Simulation summary

Formula, Symmetry, Case, Theory, Remark, Result
YHf2Ni9, No. 12, "neutral Hf antisite on the Ni site (site 3 of 3), 36-atom cell", r2SCAN+rVV10, -, DOS within ~0.4 eV of E_F 0.793 states/eV per atom
RuPdAs, F-43m, "(110) surface, 10.1 Å film", PET-MAD-S 1.6 (machine-learned potential), -, surface energy γ 1.59 J/m²
Au5Cu4Al, P4/mmm, "neutral Au-on-Cu antisite (next to 1 Al, 8 Au and 5 Cu), 40-atom cell", r2SCAN+SOC, -, DOS within ~0.4 eV of E_F 0.278 states/eV per atom
HfZr2Fe6Al3, Immm, -, DFT-PBEsol, -, magnetic moment per atom 0.21 μ_B/atom
PtCu2, P-3m1, "(11-20) surface, 8.0 Å film", r2SCAN+SOC, doubtful: it includes the strain energy of another functional's geometry, surface energy γ 1.97 J/m²
Ni2AuZn, No. 123, -, DFT-PBEsol, -, lattice parameter a 3.748 Å; unit cell dimension c 3.599 Å
Cs2InBr3Cl2, No. 8, -, PBE0, -, volume per atom 41.7 Å³/atom
Sr2MgIn3Al4, No. 115, -, DFT-r2SCAN, -, lattice parameter a 4.599 Å; unit cell dimension c 11.84 Å
Ca3Pt6B2Si, No. 12, "neutral vacant Ca site (20-fold site), 36-atom cell", N12, -, DOS within ~0.4 eV of E_F 0.317 states/eV per atom
Fe6PdNi5, No. 65, -, DFT-HSE06, -, computed electronic band gap 0.00 eV
(110) Hf3Zn2 surface, No. 123, 6.8 Å film, r2SCAN+SOC, doubtful: it includes the strain energy of another functional's geometry, surface energy γ 1.89 J/m²
FeMnCo2Ni8, P-31m, -, MEAM (force field), -, compression modulus 189 GPa